cubic Ni3 Rh1 Si8 (Pm-3m) by r2SCAN -> average volume per atom 13.5 A^3/atom
half-Heusler ScAuSn by r2SCAN -> mass density 8.87 g cm⁻³, energy relative to competing phases -167 meV per atom, atomisation energy per atom 4.42 eV per atom
monoclinic O5 Ti3 (C2/m), (102) face by r2SCAN -> vacuum work function 3.32 eV
Ga4SnSb2Te (I-42m) by r2SCAN -> bulk elastic modulus 48 GPa
cubic Fe1 Ni2 O4 (Fd-3m), double counting: following, kelvin: 1000 by r2SCAN+DMFT at 1000 K, paramagnetic -> DMFT gap in the paramagnetic phase 0.0 eV, maximum persistent local magnetic moment along one axis in the paramagnetic state (DMFT) 4.42 μ_B, largest instantaneous local magnetic moment along one axis from DMFT 4.49 μ_B
trigonal ordered Sn0.75Si0.25O2 (P3_221) by HSE06 -> calculated bandgap 3.88 eV
tetragonal Bi1 Cu1 O1 S1 (P4/nmm), neutral Bi vacancy, Bi-rich regime by r2SCAN+rVV10 -> E_form 1.11 eV
monoclinic Ga1 Ni1 Pt1 (C2/m) by r2SCAN -> mass density 13.51 g cm⁻³, energy relative to competing phases 13 meV per atom, atomisation energy per atom 4.86 eV per atom, total DOS at the Fermi energy 0.39 per eV per atom
monoclinic Cr1 Cs1 O7 V2 (P2/c) by r2SCAN+U -> formation energy of a surface O vacancy 3.60 eV
rhombohedral B16 Be1 Ni7 O48 Sn8 (R-3) by r2SCAN+U (remark: the magnetic order is undecided) -> largest atom-resolved magnetic moment 1.74 μ_B, net magnetization 0.03 T, E(lowest non-FM order) − E(FM) 0.0 meV per magnetic atom
hexagonal B1 Na1 Pt3 (P6/mmm), (10-12) face by PBEsol -> surface energy 1.66 J/m²
cubic Al24 O48 P1 Se3 Sr16 (F-43m) by r2SCAN -> average volume per atom 17.6 A^3/atom
orthorhombic Ge1 Pt1 Se1 (Pca2_1) by an optimally tuned hybrid with spin-orbit coupling -> calculated bandgap 0.76 eV
rhombohedral Sb2Te3 (R-3m) by HSE06 -> calculated direct band gap 0.48 eV
Cs2BeTe2 (Ibam) by r2SCAN+rVV10 -> average volume per atom 39.1 A^3/atom
rhombohedral K2 O11 Ta4 (R-3c) by r2SCAN -> magnetic moment 0.00 μB/atom